Calculated properties

Crystal & Symmetry & System & Method & Remark & Result \\
\hline
CrCoCuIn & P4/nmm & (1+1) SL & PET-OMat-S (machine-learned potential) & - & enthalpy of formation 0.2 eV/atom \\
Au$_{8}$CuAgIn$_{2}$ & Pmma & (2+2) SL & HSE06 hybrid DFT & - & computed band gap 0.0 eV \\
YCu$_{3}$AsP & P$\bar{3}$m1 & (2+2) SL & DFT (PBEsol) & - & mean atomic volume 15 A^3/atom \\
ordered Sn$_{0.5}$Ge$_{0.5}$O$_{2}$ & P$\bar{4}$2$_{1}$m & (2+2) SL & PET-OMat-S (machine-learned potential) & - & mean atomic volume 11 A^3/atom \\
VPd$_{2}$Pt$_{2}$ & P4/m & (1+1) SL & r2SCAN meta-GGA & - & mean density of states in a window of roughly ±0.4 eV centred on E$_{F}$ 1.052 states/eV per atom \\
ZrTiSi$_{2}$O$_{8}$ & Pmma & (2+2) SL & HSE06 hybrid DFT & - & electron effective mass 2.81 m₀ \\
Ni2CuSn & Amm2 & - & vdW-DF-cx & - & mean density of states in a window of roughly ±0.4 eV centred on E$_{F}$ 0.592 states/eV per atom \\
zinc gallium sulfide (ZnGa$_{2}$S$_{4}$) & P$\bar{4}$2m & - & mBJ & - & electron effective mass 0.30 m₀ \\
HfBiSb & Pma2 & (2+2) SL & r2SCAN meta-GGA & - & computed band gap 0.0 eV \\
BaMg$_{2}$AuZn & I4mm & - & r2SCAN meta-GGA & - & mean atomic volume 26 A^3/atom \\
NpAlGa & P6/mmm & (1+1) SL & r²SCAN-L & - & mean density of states in a window of roughly ±0.4 eV centred on E$_{F}$ 1.117 states/eV per atom; spin polarisation near the Fermi level 29.82 %; largest atomic spin magnetic moment 3.751 μ_B \\
Pd$_{3}$In & Pm$\bar{3}$m & - & r2SCAN meta-GGA & - & mean density of states in a window of roughly ±0.4 eV centred on E$_{F}$ 0.716 states/eV per atom \\
Cd2HgSe2Te & Imm2 & - & HSE06 hybrid DFT & - & computed band gap 0.7 eV \\
Co2SiGe & C2/m & 2 + 2 superlattice & r2SCAN meta-GGA & - & mean atomic volume 12 A^3/atom \\
SrMgNiPdSi$_{2}$ & P2/m & (1+1) SL & r2SCAN meta-GGA & - & enthalpy of formation -0.6 eV/atom \\
HfTiGe & P4/nbm & 2 + 2 superlattice & r²SCAN-L & doubtful: the average over energy may be far from the value at the Fermi level itself, and can even change the other way & mean density of states in a window of roughly ±0.4 eV centred on E$_{F}$ 0.528 states/eV per atom \\
tetragonal lead(II) titanate & P4mm & - & HSE06 hybrid DFT & - & median of the optical transition energies 8.011 eV \\
BaSe2Te & P-421m & - & WC & doubtful: it includes the strain energy of another functional's geometry & enthalpy of formation -1.1 eV/atom \\
PdRu & P$\bar{6}$m2 & (3+3) SL & HSE06 hybrid DFT & - & mean density of states in a window of roughly ±0.4 eV centred on E$_{F}$ 0.784 states/eV per atom \\
SrCuP & P-6m2 & - & r2SCAN meta-GGA & - & lattice parameter a 4.072 Å; c-axis lattice parameter 4.338 Å; ρ 4.856 g cm⁻³; mean nearest-neighbour distance 2.633 Å; Cu–neighbour distance averaged over the 3 closest atoms 2.351 Å \\
LaAuAlGa$_{2}$ & Imm2 & - & r2SCAN meta-GGA & - & mean atomic volume 21 A^3/atom \\
HfZrTi$_{2}$Ge$_{2}$ & P4mm & (1+1) SL & PET-OMAD-S (machine-learned potential) & - & enthalpy of formation -0.8 eV/atom \\
Zr$_{2}$Mn$_{2}$GaGeC$_{2}$ & P3m1 & (2+2) SL & r2SCAN meta-GGA & doubtful & mean atomic volume 14 A^3/atom \\
Al2AsP & P-3m1 & 2 + 2 superlattice & HSE06 hybrid DFT & - & mean atomic volume 17 A^3/atom \\